Simulation summary

Q: What does r²SCAN+rVV10 give for a free-standing HfO₂ slab (parent phase: polar orthorhombic Pca21, orientation: (111), cation layers: 5) (polar axis c, with 1 NH3 taken up on each face per 45 Å² cell) (remark: not checked against measurements)?
A: The bond length averaged over cation layer 1 counting inward from the face toward which the polarization points is 2.109 Å, the bond length averaged over cation layer 2 counting inward from the face toward which the polarization points is 2.122 Å, the bond length averaged over cation layer 3 counting inward from the face toward which the polarization points is 2.122 Å, the bond length averaged over cation layer 4 counting inward from the face toward which the polarization points is 2.124 Å and the bond length averaged over cation layer 5 counting inward from the face toward which the polarization points is 2.121 Å.

Q: What does r²SCAN+rVV10 give for a free-standing (110) slab of monoclinic (P21/c) ZrO₂ with 8 cation layers (with 3 × (O replaced by NH) on each face per 39 Å² cell) (remark: not checked against measurements)?
A: The bond length averaged over cation layer 1 as counted from each of the two surfaces is 2.100 Å, the bond length averaged over cation layer 2 as counted from each of the two surfaces is 2.174 Å, the bond length averaged over cation layer 3 as counted from each of the two surfaces is 2.148 Å and the bond length averaged over cation layer 4 as counted from each of the two surfaces is 2.142 Å.

Q: What does r²SCAN+rVV10 give for a free-standing (100) film of 6 cation layers cut from rutile (P42/mnm) SnO2 (2×1 cell, with 2 HF taken up on each face per 30 Å² cell) (remark: not checked against measurements)?
A: The bond length averaged over cation layer 1 as counted from each of the two surfaces is 2.043 Å, the bond length averaged over cation layer 2 as counted from each of the two surfaces is 2.061 Å and the bond length averaged over cation layer 3 as counted from each of the two surfaces is 2.060 Å.

Task: estimate the r²SCAN+rVV10 result for a vacuum-separated Hf₀.₅Zr₀.₅O₂ (011) slab containing 12 cation planes and constructed from the nonpolar orthorhombic structure (space group Pbcn) (indexed on a 4.9 × 5.7 × 5.2 Å cell, Hf and Zr in alternate planes, bare) (remark: not checked against measurements).
Answer: average bond distance in metal layer 1 counting from the face with the higher vacuum energy 2.015 Å, average bond distance in metal layer 2 counting from the face with the higher vacuum energy 2.066 Å, average bond distance in metal layer 3 counting from the face with the higher vacuum energy 2.094 Å, average bond distance in metal layer 4 counting from the face with the higher vacuum energy 2.086 Å, average bond distance in metal layer 5 counting from the face with the higher vacuum energy 2.086 Å and average bond distance in metal layer 6 counting from the face with the higher vacuum energy 2.089 Å

Task: estimate the r²SCAN+rVV10 result for C2/m β-Ga₂O₃ as a free-standing (-201) film of 6 cation layers (indexed on a 12.2 × 3.0 × 5.8 Å cell, 2×1 cell, with 2 H2O taken up on each face per 45 Å² cell) (remark: not checked against measurements).
Answer: bond length averaged over cation layer 1 as counted from each of the two surfaces 1.926 Å, bond length averaged over cation layer 2 as counted from each of the two surfaces 1.922 Å and bond length averaged over cation layer 3 as counted from each of the two surfaces 1.932 Å

Q: What does r²SCAN+rVV10 give for free-standing TiO₂ in the rutile structure (P42/mnm, (100) slab, thickness = 6 cation layers) (bare) (remark: not checked against measurements)?
A: The bond length averaged over cation layer 1 as counted from each of the two surfaces is 1.882 Å, the bond length averaged over cation layer 2 as counted from each of the two surfaces is 1.938 Å and the bond length averaged over cation layer 3 as counted from each of the two surfaces is 1.948 Å.

Task: estimate the r²SCAN+rVV10 result for a (001) slab in vacuum with 6 cation layers cleaved from bulk θ-Al₂O₃ (space group C2/m) (indexed on a 11.8 × 2.9 × 5.6 Å cell, 2×1 cell, with 1 × (O replaced by 2 Cl) on each face per 34 Å² cell) (remark: not checked against measurements).
Answer: bond length averaged over cation layer 1 as counted from each of the two surfaces 1.894 Å, bond length averaged over cation layer 2 as counted from each of the two surfaces 1.846 Å and bond length averaged over cation layer 3 as counted from each of the two surfaces 1.850 Å

Q: What does r²SCAN+rVV10 give for a free-standing (0001) film of 6 cation layers cut from wurtzite (P63mc) GaN (2×2 cell, with 3 × (Cl⁻ added on the positive face and H⁺ added on the negative face) per 35 Å² cell) (remark: not checked against measurements)?
A: The bond length averaged over cation layer 1 counting inward from the face toward which the polarization points is 2.041 Å, the bond length averaged over cation layer 2 counting inward from the face toward which the polarization points is 1.950 Å, the bond length averaged over cation layer 3 counting inward from the face toward which the polarization points is 1.948 Å, the bond length averaged over cation layer 4 counting inward from the face toward which the polarization points is 1.948 Å, the bond length averaged over cation layer 5 counting inward from the face toward which the polarization points is 1.949 Å and the bond length averaged over cation layer 6 counting inward from the face toward which the polarization points is 1.937 Å.